Simulation summary

With transition-state theory on rev-vdW-DF2//r2SCAN+rVV10, we obtain for NH3 adsorbed on a full inhibitor layer of (dimethylamino)trimethylsilane (bound by SiMe3(NMe2) → SiC5H14N* + ½ H2; 1.9 per nm²) on bare Ru(0001) (1.57 nm² cell, gas at 10 Pa) (remark: r2SCAN+rVV10 missed its lab check on layers' densities and losses) a log10 of the equilibrium fractional coverage by the intact molecule at 250 °C, ignoring reactions of -6.3.